{"formula": "Y4BiTe3", "sg": "Pm-3m", "xc": "DFT-r2SCAN", "width of the hyperbolic range of photon energy [eV]": 0.00, "chroma C*": 8, "lightness L*": 53, "redness a*": -2, "yellowness b*": -8, "least plasma energy over polarisations [eV]": 4.83}
{"formula": "Ta-Zn compound Ta6Zn7", "sg": "R-3m", "xc": "DFT-r2SCAN", "width of the hyperbolic range of photon energy [eV]": 0.00, "chroma C*": 4, "lightness L*": 78, "redness a*": 1, "yellowness b*": 4, "least plasma energy over polarisations [eV]": 2.15}
{"formula": "YScTe6", "sg": "Pmmn", "xc": "r2SCAN+rVV10", "width of the hyperbolic range of photon energy [eV]": 1.66, "chroma C*": 8, "lightness L*": 74, "redness a*": 6, "yellowness b*": 5, "least plasma energy over polarisations [eV]": 0.52}
{"formula": "A15 Mo3Pt", "xc": "DFT-r2SCAN", "width of the hyperbolic range of photon energy [eV]": 0.00, "chroma C*": 2, "lightness L*": 87, "redness a*": -1, "yellowness b*": 2, "least plasma energy over polarisations [eV]": 4.78}